SG4 gives TiHfIn (P4/nmm) a theoretical band gap of 0.0 eV.
PBEsol+DMFT predicts that IrCoCu2Al6 (P3m1) (+4.5% shear strain between [0001] and [1-100]) has a theoretical band gap of 0.0 eV.
GW (G0W0 from PBE) predicts that LiF2H (R-3m) has a theoretical band gap of 12.7 eV.
HSE predicts that Ba3ZrTi2O9 (Pmm2) (+1% biaxial strain in the (010) plane) has a theoretical band gap of 3.6 eV.
HSE gives SnIn2GeP4 (Fmm2) (+3% biaxial strain in the (001) plane) a theoretical band gap of 0.0 eV.
HSE06@PBE predicts that Mg4Ta2O9 (P-3c1) (P-3c1 order with 17% unlike pairs) has a theoretical band gap of 4.0 eV.
HSE gives Ti2Au4Cd3 (P-3m1) a theoretical band gap of 0.0 eV.
HSE06+D3(BJ) predicts that YOI (R-3m) (+1.2% biaxial strain in the (0001) plane) has a theoretical band gap of 3.3 eV.
HSE predicts that BeCuGaTe3 (Cc) has a theoretical band gap of 1.7 eV.
HSE03 predicts that Ni5GaP (P4/mmm) (+2% biaxial strain in the (100) plane, other dimensions held) has a theoretical band gap of 0.0 eV.
BLYP+D3 predicts that Mg4CdHgS6 (P1) (on the lattice of Mg4CdHgSe6) has a theoretical band gap of 1.8 eV.
GGA-PBEsol predicts that Sc2VAlO6 (R3) has a theoretical band gap of 0.0 eV.
GGA-PBEsol gives HfMo5 (Cmmm) (on the lattice of TiMo5) a theoretical band gap of 0.0 eV.
optB88-vdW gives HfO3 (Cmcm) (+1% biaxial strain in the (010) plane, other dimensions held) a theoretical band gap of 3.0 eV.
GGA-PBEsol gives HfZrAg (Immm) a theoretical band gap of 0.0 eV.
HSE gives Sr3ZnTaNbO9 (P3m1) a theoretical band gap of 4.7 eV.
M11 predicts that ordered Cs0.5K0.25Rb0.25Mg0.5Cd0.5Sb (Fmm2) (-1.2% uniaxial strain along [100]) has a theoretical band gap of 4.8 eV.
GGA-PBEsol gives Ba4Zn3Al (Pmm2) (+0.75% shear strain between [100] and [001]) a theoretical band gap of 0.0 eV.
SG4 gives 36H-SiC (-2.25% biaxial strain in the (0001) plane) (remark: doubtful: the cell may not be fully relaxed) a theoretical band gap of 1.5 eV. When unstrained SiC (hexagonal, c = 1.5117 nm, P63mc) is measured, the band gap is 2.86 eV (300 K).
HSE12+SOC gives BaRh3Pb2 (P6/mmm) a theoretical band gap of 0.0 eV.
HSE gives Ag3GeF7 (R3m) a theoretical band gap of 2.6 eV.
SCAN predicts that C14H8Fe2N6O4S4 (P-1) (at 8 GPa) has a theoretical band gap of 1.4 eV.
HISS predicts that Sr3Ru2O7 (I4/mmm) (+2% biaxial strain in the (110) plane) has a theoretical band gap of 0.0 eV.
TASK predicts that HfAlNbN3 (P-3m1) (P-3m1 order with 0% unlike pairs) has a theoretical band gap of 0.0 eV.